Si in Fd-3m, slip by 1/2[1-10] on (111), in the shuffle set; PBEsol on r²SCAN geometries (remark: not checked against measurements); γus (normal relaxation only) 1479 mJ/m²
gallium mononitride in P63mc, slip by 1/3[1-100] on the (0001) plane, cut through the narrowly spaced double layer, i.e. the glide set; LDA on r²SCAN geometries (remark: not checked against measurements); γus (normal relaxation only) 1952 mJ/m²; generalized stacking fault energy (GSFE) at the end of the slip path, relaxed only normal to the fault plane 40.4 mJ/m²
zinc monoselenide in F-43m, slip by 1/6[11-2] on the (111) plane, glide set, electron-doped to 2×10²⁰ e⁻/cm³; PBEsol on r²SCAN geometries (remark: not checked against measurements); γus (normal relaxation only) 748 mJ/m²; generalized stacking fault energy (GSFE) at the end of the slip path, relaxed only normal to the fault plane 21.5 mJ/m²
GaSb in F-43m, slip by 1/2[1-10] on (111), in the glide set; PBEsol on r²SCAN geometries (remark: not checked against measurements); γus (normal and lateral relaxation) 1056 mJ/m²
CdTe in F-43m, slip by 1/2[1-10] on (111), in the shuffle set, under 3% compressive strain along the plane's normal, counting the work against that constant stress; HSE06 on r²SCAN geometries (remark: not checked against measurements); γus (normal relaxation only) 495 mJ/m²
Zr in P63/mmc, slip by 1/3[-12-10] on (10-10), under 2% compressive biaxial strain in the plane; RPBE on r²SCAN geometries (remark: not checked against measurements); γus (normal relaxation only) 132 mJ/m²
palladium in Fm-3m, slip by 1/6[11-2] on the (111) plane, 2% in-plane biaxial compression; LDA on r²SCAN geometries (remark: not checked against measurements); γus (normal relaxation only) 231 mJ/m²; generalized stacking fault energy (GSFE) at the end of the slip path, relaxed only normal to the fault plane 155 mJ/m²
RuGa in Pm-3m, slip by 1/2[1-11] on (110); LDA on r²SCAN geometries (remark: not checked against measurements); γus (normal relaxation only) 858 mJ/m²; generalized stacking fault energy (GSFE) at the end of the slip path, relaxed only normal to the fault plane 677 mJ/m²
gold in Fm-3m, slip by 1/6[11-2] on the (111) plane, εzz = +3% (z ∥ plane normal), enthalpy at the corresponding fixed σzz; LDA on r²SCAN geometries (remark: not checked against measurements); γus (normal relaxation only) 53.8 mJ/m²; generalized stacking fault energy (GSFE) at the end of the slip path, relaxed only normal to the fault plane 14.4 mJ/m²
zinc monosulfide in P63mc, slip by 1/3[2-1-10] on the (0001) plane, cut between bilayers, i.e. shuffle set; LDA on r²SCAN geometries (remark: not checked against measurements); γus (normal relaxation only) 989 mJ/m²
lead monoselenide in Fm-3m, slip by 1/2[1-10] on the (110) plane; PBEsol on r²SCAN geometries (remark: not checked against measurements; the crystal is soft or unstable, so it depends on the cell's height); γus (normal relaxation only) 403 mJ/m²
germanium in Fd-3m, slip by 1/2[1-10] on the (111) plane, shuffle set, 3% tensile strain normal to the slip plane, including work against the constant normal stress; HSE06 on r²SCAN geometries (remark: not checked against measurements; the cell has little or no gap); γus (normal relaxation only) 1526 mJ/m²
titanium diboride in P6/mmm, shear displacement by [0001] across the (11-20) plane, interplanar spacing 1.51 Å at the slip plane; RPBE on r²SCAN geometries (remark: not checked against measurements); γus (normal relaxation only) 4314 mJ/m²
nickel disilicide in Fm-3m, slip by 1/2[1-10] on the (111) plane, interplanar spacing at the slip plane 1.56 Å, 3% tensile strain normal to the slip plane, work against the constant normal stress included; LDA on r²SCAN geometries (remark: not checked against measurements; the true top may lie between two points); γus (normal and lateral relaxation) 527 mJ/m²
cobalt monoaluminide in Pm-3m, slip by 1/2[1-11] on the (110) plane, 2% in-plane biaxial compression; LDA on r²SCAN geometries (remark: not checked against measurements); γus (normal and lateral relaxation) 1332 mJ/m²
carborundum in F-43m, slip by 1/2[1-10] on the (111) plane, cut through the narrowly spaced double layer, i.e. the glide set; PBEsol on r²SCAN geometries (remark: not checked against measurements); γus (normal and lateral relaxation) 2910 mJ/m²
aluminium antimonide in F-43m, slip by 1/2[1-10] on the (111) plane, cut through the narrowly spaced double layer, i.e. the glide set; PBEsol on r²SCAN geometries (remark: not checked against measurements); γus (normal relaxation only) 2834 mJ/m²
ZnTe in F-43m, slip by 1/2[1-10] on (111), in the shuffle set, under 3% tensile strain along the plane's normal, counting the work against that constant stress; HSE06 on r²SCAN geometries (remark: not checked against measurements); γus (normal and lateral relaxation) 677 mJ/m²
tungsten monocarbide in P-6m2, slip by 1/3[2-1-10] on the (01-10) plane; LDA on r²SCAN geometries (remark: not checked against measurements); γus (normal relaxation only) 5006 mJ/m²
hafnium(III) nitride in Fm-3m, slip by 1/2[110] on the (001) plane; r2SCAN meta-GGA (remark: not checked against measurements); γus (normal relaxation only) 2548 mJ/m²; position of the unstable stacking fault as a fraction of the slip vector (normal relaxation only) 0.5; maximum restoring stress, relaxation along the plane normal only 31.93 GPa
elemental magnesium in P63/mmc, slip by 1/3[-12-10] on the (10-11) plane; PBEsol on r²SCAN geometries (remark: not checked against measurements); γus (normal relaxation only) 333 mJ/m²
InAs in F-43m, slip by 1/6[11-2] on (111), in the glide set, under 3% tensile strain along the plane's normal, counting the work against that constant stress; r2SCAN meta-GGA (remark: not checked against measurements); γus (normal relaxation only) 954 mJ/m²; position of the unstable stacking fault as a fraction of the slip vector (normal relaxation only) 0.5; maximum restoring stress, relaxation along the plane normal only 12.43 GPa; generalized stacking fault energy (GSFE) at the end of the slip path, relaxed only normal to the fault plane 29.1 mJ/m²
titanium in P63/mmc, slip by 1/3[-12-10] on the (10-10) plane, 2% in-plane biaxial compression; LDA on r²SCAN geometries (remark: not checked against measurements; the true top may lie between two points); γus (normal relaxation only) 121 mJ/m²
gallium monoarsenide in F-43m, slip by 1/2[1-10] on the (111) plane, cut through the narrowly spaced double layer, i.e. the glide set; PBEsol on r²SCAN geometries (remark: not checked against measurements); γus (normal relaxation only) 3351 mJ/m²